monoclinic Sc₂AlInSi₄O₁₄ in C2
functional: RPBE
remark: doubtful: it includes the strain energy of another functional's geometry
ScInSi₂O₇–ScAlSi₂O₇ mixing energy (C2 endmembers as reference): 14.21 meV/atom